Computed values

crystal	symmetry	system	method	remark	ionization potential [eV]
orthorhombic ordered MgS0.2Se0.8(010) surface	No. 71	8.1 Å thick layer	r2SCAN meta-GGA	-	5.46
AlAuClBr3	-	iodine incorporated on the bromine sublattice (site 2 of 3) in a sheet, 1 out of 18	HSE06 hybrid DFT	doubtful	7.52
Cd2OSe	Cmc21	(100) surface, 5.6 Å film	GGA-PBEsol	-	5.38
CdCa2O3	-	slab model of the (001) surface, parent-cubic {110} orientation, thickness of about 10 Å, with replacement of the outermost calcium by magnesium	HSE06 hybrid DFT	-	5.35
monoclinic SnCdK2S4(100) surface	No. 5	10.6 Å thick layer	r2SCAN+D3(BJ)	-	6.04
ordered AlP0.5As0.5	-	slab model of the (110) surface, ≈8 Å thick, As → Sb substitution at the outermost As sites	r2SCAN meta-GGA	-	5.58
tetragonal InAgGeO4(100) surface	No. 82	8.1 Å thick layer	HSE06 hybrid DFT	-	8.09
hexagonal cuprous hydride(11-20) surface	No. 186	8.5 Å thick layer	GGA-PBEsol	-	4.56
wolframite-type ferrous tungstate(001) surface	-	4.9 Å thick layer	BEEF-vdW	-	5.47
cubic RhLiNa2H6(110) surface	No. 225	7.6 Å thick layer	DFT-LDA	-	5.61
ordered BiOBr0.5I0.5	-	ultrathin sheet	r2SCAN+D4	doubtful	6.72
scandium oxyiodide	-	ultrathin sheet	r2SCAN meta-GGA	-	6.05
tetragonal ordered CdSn0.5Ge0.5As2(100) surface	No. 121	14.7 Å thick layer	HSE06 hybrid DFT	-	5.19
orthorhombic VCdO3(100) surface	No. 62	14.3 Å thick layer	BEEF-vdW	-	3.90
MoZnInF6	P312	(11-20) surface, 11.0 Å film	N12	-	4.43
CsRbBi2S4	C2	(100) surface, 11.8 Å film	GGA-PBEsol	-	4.99